Simulation summary

LaMgB$_{5}$O$_{10}$ in P2$_{1}$/c
functional: DFT-r2SCAN
K/G: 1.94
speed of longitudinal sound waves: 8.13 km s⁻¹
speed of sound (transverse waves): 4.49 km s⁻¹
average sound speed v$_{avg}$: 5.01 km s⁻¹
characteristic Debye temperature Θ: 708 K
minimal lattice thermal conductivity (k$_{min}$): 2.1 W m⁻¹ K⁻¹

Ti$_{4}$GeSe$_{8}$ in R$\bar{3}$m
functional: DFT-r2SCAN
11 component of the elastic stiffness tensor in Voigt notation: 111 GPa
12 component of the elastic stiffness tensor in Voigt notation: 20.1 GPa
13 component of the elastic stiffness tensor in Voigt notation: 19.3 GPa
33 component of the elastic stiffness tensor in Voigt notation: 57.2 GPa
44 component of the elastic stiffness tensor in Voigt notation: 26.7 GPa
14 component of the elastic stiffness tensor in Voigt notation: -8.0 GPa

BaCr$_{2}$Nb$_{2}$O$_{11}$ in C2
functional: r2SCAN+U
hull distance: 96 meV atom⁻¹
density: 4.06 g cm⁻³

Fr$_{2}$RbYCl$_{6}$ in Fm$\bar{3}$m
functional: DFT-HSE06
calculated direct band gap: 6.21 eV
calculated SOC-corrected band gap: 6.19 eV
calculated minimum direct band gap with spin-orbit coupling: 6.19 eV